Calculated properties

| formula | space group | theory | reflectance (λ = 450 nm) [%] | reflectance (λ = 550 nm) [%] | reflectance (λ = 633 nm) [%] | reflectance (λ = 650 nm) [%] |
|---|---|---|---|---|---|---|
| Mo2Ir3Zn | P4/mmm | r²SCAN | 63 | 63 | 62 | 61 |
| Sc2Rh4ZnIn | P4/mmm | r²SCAN | 43 | 42 | 58 | 58 |
| Ba6Zn5Ga | Cmmm | r²SCAN | 66 | 62 | 58 | 57 |
| TiNiRuPt | Pmmm | r²SCAN | 64 | 66 | 63 | 63 |
| Pd4Pt3Cu2 | C2/m | r²SCAN | 64 | 68 | 70 | 71 |
| CrRhAl2 | Fm-3m | r²SCAN | 40 | 41 | 40 | 41 |
| MgAg5Ga6 | C2/m | r²SCAN | 72 | 72 | 75 | 76 |
| Ta4MoMn | P4/mmm | r²SCAN | 58 | 59 | 58 | 58 |
| SnGe | P6_3mc | r²SCAN | 53 | 47 | 44 | 44 |
| La3Zn2In3 | Cmcm | r²SCAN | 54 | 55 | 56 | 56 |
| Ba2AgZn | P4/mmm | r²SCAN | 49 | 36 | 41 | 46 |
| AgPdPt2O6 | Cmmm | r²SCAN | 36 | 35 | 38 | 37 |